Computed values

PBE predicts that Hf2ZrNbSe8 [P-4m2] has a volume of 23.6 Å³/atom.